Simulation summary

CuCrTeO6 (P42nm) was studied in r2SCAN meta-GGA (remark: without LO-TO splitting), where its ω_max(Γ) equals 738 cm^-1.

Within r2SCAN meta-GGA, Ca3Y2Si3O12 (#230) (remark: without LO-TO splitting) is found to have an ω_max(Γ) of 977 cm^-1.

Within r2SCAN+rVV10, NH4TiOF3 (#28) (remark: has imaginary modes; without LO-TO splitting) is found to have an ω_max(Γ) of 3440 cm^-1.

the lutetium copper oxide LuCu2O4 (#88) was studied in r2SCAN meta-GGA (remark: without LO-TO splitting), where its ω_max(Γ) equals 653 cm^-1.

the gallium zirconium fluoride GaZrF5 (#14) was studied in r2SCAN meta-GGA (remark: without LO-TO splitting), where its ω_max(Γ) equals 616 cm^-1.

Within r2SCAN meta-GGA, Sr2Nb5O9 (P4/mmm) (remark: has imaginary modes; without LO-TO splitting) is found to have an ω_max(Γ) of 703 cm^-1.

Within r2SCAN meta-GGA, Ba2LaRuO6 (C2/m) (remark: without LO-TO splitting) is found to have an ω_max(Γ) of 741 cm^-1.

Y3MnGaS7 (P63) was studied in r2SCAN meta-GGA (remark: without LO-TO splitting), where its ω_max(Γ) equals 387 cm^-1.